DFT results

With HSE06 hybrid DFT, we obtain for a P-on-O substitution (P_O) in corundum (aluminum oxide) (net spin 1 μB at charge 0 and 0 μB at charge -1) a configuration-coordinate difference ΔQ between the q = 0 and q = -1 equilibrium geometries of 1.23 amu^½ Å and a largest shift in atomic position between the relaxed 0 and -1 charge states of 0.12 Å. With r2SCAN+rVV10, we obtain for wurtzite Al₀.₇₅Sc₀.₂₅N co-doped with Ti on 8.33% of cation sites and C on 8.33% of anion sites (stress-free, one quasi-random Al32Sc12Ti4C4N44 cell) an effective coordination number around N of 3.8, a d_mean(N), bond length of 1.941 Å, an effective coordination number around C of 4.0 and a d_mean(C), bond length of 1.992 Å. With rev-vdW-DF2//r2SCAN+rVV10, we obtain for the reaction N-AlMe2* + H → N-AlMe* + CH4 (ligand's removal by a hydrogen atom; following N-H* + AlMe3 → N-AlMe2* + CH4; the grafted Al is bonded to one N and one NH2 of the surface) on AlN(101̄0) with full NH₂ coverage of the surface Al sites and full H coverage of the surface N sites (one per site) (0.93 nm² cell) (remark: not checked against measurements) an adsorption energy before reaction, E(adsorbed) − E(separated) of -0.33 eV, a reaction energy ΔE, separated reactants → separated products of -1.42 eV, a reaction energy ΔE, separated reactants → adsorbed products (before desorption) of -1.55 eV and an E_des of the gaseous product of 0.13 eV. Calculations on a neutral He atom interacting with a second neutral He atom in vacuum (lowest electronic state found, relative to the separate atoms) with scalar-relativistic r2SCAN (remark: this method missed its lab check on noble gases' repulsion below 80 eV) yield an energy relative to the separated atoms at R = 0.05 Å of 923.8 eV, an energy relative to the separated atoms at R = 0.07 Å of 603.4 eV, an energy relative to the separated atoms at R = 0.1 Å of 370.7 eV, an energy relative to the separated atoms at R = 0.125 Å of 267.4 eV, an energy relative to the separated atoms at R = 0.15 Å of 202.1 eV and an energy relative to the separated atoms at R = 0.2 Å of 127.4 eV. With DFT-LDA, we obtain for orthorhombic Pca21 HfO₂ in which La atoms clustered next to one another take 12.5% of the metal sites and 3.12% of the O atoms are removed to balance the charge (stress-free, Hf28La4O62 cell, single domain, axis 1 the long one and 3 along the polarization as counted from fluorite) (remark: not checked against measurements; the polar phase is strongly distorted) a stiffness matrix element C11 of 335 GPa, a stiffness matrix element C22 of 332 GPa, a stiffness matrix element C33 of 390 GPa, a stiffness matrix element C23 of 145 GPa, a stiffness matrix element C13 of 141 GPa and a stiffness matrix element C12 of 126 GPa. With DFT (PBEsol), we obtain for the [1̄21̄0] step on the (101̄0) surface of hexagonal Ru (ruthenium) [No. 194] (unreconstructed, terrace ending in a close pair of planes, one layer high, from the vicinal (30-31) surface with terraces 12.7 Å wide, second lowest-energy edge termination in PBEsol, whose least coordinated atom is Ru with 6 neighbours, mean over the Ru atoms with 10 neighbours within 3.15 Å) an outward displacement from the bulk position normal to the vicinal surface of -0.01 Å, a mean bond strain with respect to the bulk crystal of -0.8 % and an ε_d − E_F (occupied states only) of -3.06 eV. Calculations on a surface O atom (bonded to Si, and to Hf of the adsorbate; 0.5 Å below the adsorbate-free surface's top heavy atom) beside reacted HfCl4 (split into Cl3Hf (on O) and Cl (on Si)) on amorphous SiO₂ bearing 4.1 silicon-bound CH₃ groups per square nanometer (coverage 0.69 per nm²) with r2SCAN on r2SCAN+rVV10 geometries (remark: one small patch, and a learned potential made the glass; other products may be lower) yield a Q_Bader of O (ground state) of -1.40 e and a final-state partial charge on O from Bader analysis, including the charge of the core hole of -0.81 e. Calculations on SiMeCl3 adsorbed on bare Co(0001) (coverage 1.19 per nm², reacted: split into SiCH3Cl (on Co) and 2 × Cl (on Co), 2 Si-Cl bonds opened) with r2SCAN+rVV10 (remark: this method missed its lab check; other products may be lower) yield an energy of reactive adsorption from the gas phase, negative for exothermic adsorption of -2.47 eV. Calculations on Ir(acac)2* + O* → Ir(CH₃C(O)CC(CH₃)O)(acac)* + OH* on Ir(111) (acac: acetylacetonate) with r2SCAN+rVV10//rev-vdW-DF2 (remark: the same calculation in rev-vdW-DF2 missed its lab check; the barrier may be too low, as DFT didn't follow the whole path) yield an activation energy relative to the separately adsorbed reactants of 1.50 eV. With r2SCAN with a full core hole, we obtain for an O atom (neighbours Ga at 1.84 Å (which has 4 O), Zn at 1.94 Å (4 O), In at 2.08 Å (5 O); 3.29 Å from the defect) at an O vacancy (charge 0; the missing O was bonded to 1 In, 1 Ga and 1 Zn; nearest metals Zn at 1.6 Å, Ga at 1.8 Å, In at 2.5 Å, Zn at 2.6 Å and In at 3.1 Å) in amorphous InGaZnO₄ with a low mass density of 5.24 g cm⁻³ (remark: such values missed their lab check; a learned potential made the glass) an O K-edge absorption onset shift relative to the same atom without the defect of -0.31 eV and an E_centroid(with defect) − E_centroid(without defect) for the same atom's O K-edge absorption of 0.16 eV. Calculations on the gas-phase ion-pair formation e⁻ + SnCl2(OiPr) → SnCl(OiPr)⁺ + Cl⁻ + e⁻ with B2GP-PLYP-D3(BJ)//ωB97X-D3(BJ) (remark: not checked against measurements) yield a thermodynamic threshold (T = 0 K) of 7.39 eV. Calculations on HfO₂, o-phase, Pbca, antipolar (clamped to the polar phase's (001) plane at +3% biaxial strain, in its own lowest orientation) with r2SCAN+rVV10 (remark: not checked against measurements) yield a total energy relative to the ferroelectric orthorhombic (Pca2_1) film of -30.4 meV per formula unit. Calculations on tetrakis(dimethylamido)hafnium adsorbed on a full inhibitor layer of bis(dimethylamino)dimethylsilane (bound by SiMe2(NMe2)2 + H* → SiC4H12N* + C2H7N; 3.1 per nm²), less one molecule per cell, on amorphous Ta2O5 with 4.7 OH per nm² (1.27 nm² cell, gas at 10 Pa) with transition-state theory on HSE06-D3(BJ)//r2SCAN+rVV10 (remark: not checked against measurements; one patch of a glass that a learned potential made; the slab has a lower form; with estimated vibrations) yield a lg θ_eq for molecular adsorption at 250 °C, with no reactions considered of -6.9. Calculations on the reaction MoOCl4 → MoCl4* + O* on clean Mo(110) surface (1.12 nm² cell, gas at 10 Pa) with transition-state theory on r2SCAN+rVV10 (remark: this method missed its lab check on sticking probabilities; a higher saddle may lie on the way; a lower, reacted state exists; a structure isn't fully relaxed; an unconfirmed saddle; with estimated vibrations) yield a log10 of the net turnover frequency in s⁻¹ at 150 °C, neglecting competing reactions of 4.2, a log10 of the net turnover frequency in s⁻¹ at 250 °C, neglecting competing reactions of 4.2, a log10 of the net turnover frequency in s⁻¹ at 350 °C, neglecting competing reactions of 4.1 and a log10 of the net turnover frequency in s⁻¹ at 450 °C, neglecting competing reactions of 4.1. With PBE0-D3(BJ)//ωB97X-D3(BJ), we obtain for the vapor-phase elimination of atomic Cl from SnClBr to give SnBr (remark: not checked against measurements) a bond dissociation energy at 0 K of 3.88 eV. Calculations on a Zn atom (bonded to 4 O at 1.89 to 1.99 Å) (the lower in coupling of 2 such) in amorphous oxide with a metal composition of In:Ga:Zn = 5:1:6 (defect-free, quenched sample 3) with r2SCAN with semicore states (remark: such values missed their lab check; a learned potential made the glass) yield a ⁶⁷Zn quadrupole coupling constant (C_Q) of -18.1 MHz.